Simulation summary

[PBE] IrCaS₂O (Cmcm): energy relative to the composition-weighted average of CaIrO₃ and CaIrS₃ in their Cmcm forms = 70.47 meV per atom